monoclinic ZrO2 (P21/c), La on Zr's site next to La on Zr's site, charge -1, spin 1/2, about C1 symmetry, nucleus: La with 7 O at 2.25 to 2.44 Å, part of the defect, 4.38 Å from the atom with the most spin | PBEsol on HSE06 geometries (remark: this charge is never the stable one; the isotropic part lacks core polarization) | isotropic HFCC for lanthanum-139 7.24 MHz | lanthanum-139 axial hyperfine parameter b (with A∥ = a + 2b) 6.52 MHz